| Formula | Case | Theory | Remark | Result |
|---|---|---|---|---|
| amorphous HfO2 with 6.7 OH per 100 Å² of surface | reaction O-H* + HfCp(OMe)3 → O-Hf(OMe)3* + CpH (HfCp(OMe)3 = (cyclopentadienyl)trimethoxohafnium) at a full inhibitor layer of aniline (bound by aniline + OH* → C6H6N* + H2O; 4.2 per nm²), at a gas pressure of 10 Pa, in a 1.19 nm² simulation cell | transition-state theory on r²SCAN+rVV10 | not checked against measurements; from a constrained structure, not a true saddle; one patch of a glass that a learned potential made; the final products' energy is unknown; with estimated vibrations | log10 of net reaction events per site per second at 150 °C, disregarding competing reactions -43.0; log10 of net reaction events per site per second at 250 °C, disregarding competing reactions -36.2; log10 of net reaction events per site per second at 350 °C, disregarding competing reactions -31.5 |
| amorphous SiO2 with 4.1 OH per 100 Å² of surface | reaction [C8H17O3P]H* + MoCl5 → [C8H17O3P]MoCl4* + HCl at a full inhibitor layer of octylphosphonic acid (bound by OctPO3H2 + OH* → PC8H18O3* + H2O; 4.1 per nm²), at a gas pressure of 10 Pa, in a 1.45 nm² simulation cell | transition-state theory on r²SCAN+rVV10 | not checked against measurements; a higher saddle may lie on the way; no saddle was found; one patch of a glass that a learned potential made; the products lie above the transition state; the slab has a lower form; with estimated vibrations | log10 of net reaction events per site per second at 250 °C, disregarding competing reactions -9.2; log10 of net reaction events per site per second at 400 °C, disregarding competing reactions -7.2; log10 of net reaction events per site per second at 550 °C, disregarding competing reactions -5.9 |
| bare TiN(100) surface | reaction [C8H17S]* + Ru(tmm)(CO)3 → [C8H17S]Ru(tmm)(CO)2* + CO (Ru(tmm)(CO)3 = tricarbonyl(trimethylenemethane)ruthenium) at a full inhibitor layer of 1-octanethiol (bound by OctSH → C8H17S* + ½ H2; 5.6 per nm²), at a gas pressure of 10 Pa, in a 1.78 nm² simulation cell | transition-state theory on rev-vdW-DF2//r²SCAN+rVV10 | not checked against measurements; a structure isn't fully relaxed; from a constrained structure, not a true saddle; the final products' energy is unknown; with estimated vibrations | log10 of net reaction events per site per second at 150 °C, disregarding competing reactions -141.9; log10 of net reaction events per site per second at 250 °C, disregarding competing reactions -115.2; log10 of net reaction events per site per second at 350 °C, disregarding competing reactions -97.1 |
| (110) face of tungsten with a half monolayer of atomic oxygen adsorbed in threefold hollow positions (2×1 periodicity) | reaction [C4H9S]* + HfCl4 → Cl* + [C4H9S]HfCl3* at a full inhibitor layer of butanethiol (bound by BuSH → C4H9S* + ½ H2; 5.3 per nm²), less one molecule per cell,, at a gas pressure of 10 Pa, in a 1.70 nm² simulation cell | transition-state theory on rev-vdW-DF2//r²SCAN+rVV10 | not checked against measurements; from a constrained structure, not a true saddle; the product can fall back, so it assumes a further step that takes 1 s; the reference layer relaxed to a lower form; the top may be a constrained point on the way into the layer; with estimated vibrations | log10 of net reaction events per site per second at 150 °C, disregarding competing reactions -11.9; log10 of net reaction events per site per second at 250 °C, disregarding competing reactions -9.7; log10 of net reaction events per site per second at 350 °C, disregarding competing reactions -9.3 |
| Ru (0001), bare | reaction SiH2(NEt2)2 → SiH(NEt2)2* + H* (SiH2(NEt2)2 = bis(diethylamino)silane) at a full inhibitor layer of butanethiol (bound by BuSH → C4H9S* + ½ H2; 5.7 per nm²), less one molecule per cell,, at a gas pressure of 10 Pa, in a 1.57 nm² simulation cell | transition-state theory on optB88-vdW//r²SCAN+rVV10 | not checked against measurements; an unconfirmed saddle; assumes that the H is carried off; with estimated vibrations | log10 of net reaction events per site per second at 150 °C, disregarding competing reactions -12.1; log10 of net reaction events per site per second at 250 °C, disregarding competing reactions -10.5; log10 of net reaction events per site per second at 350 °C, disregarding competing reactions -9.3 |
| bare Cu(110) | reaction MoO2Cl2 → MoO2Cl* + Cl*, 1.08 nm² cell, gas at 10 Pa | transition-state theory on rev-vdW-DF2//r²SCAN+rVV10 | this method missed its lab check on sticking probabilities; a structure isn't fully relaxed; an upper limit; no saddle was found | log10 of net reaction events per site per second at 150 °C, disregarding competing reactions 4.3; log10 of net reaction events per site per second at 250 °C, disregarding competing reactions 4.2; log10 of net reaction events per site per second at 350 °C, disregarding competing reactions 3.7; log10 of net reaction events per site per second at 450 °C, disregarding competing reactions 1.5 |